## Σ7 (111) twist GB in fcc Cu containing N, 0.86 at/nm² of solute
r²SCAN results
remark: this method missed its lab check
ΔE$_{seg}$ of the lowest-energy segregation site vs. the most stable bulk Cu site (negative = favourable): -0.66 eV